{"compound": "amorphous La37Sc24Ti23Zr16 oxide", "method": "r2SCAN with HSE06's shift", "remark": "a learned potential made the glass", "calculated optical band gap (Tauc) [eV]": 4.67, "n (λ = 633 nm)": 2.133}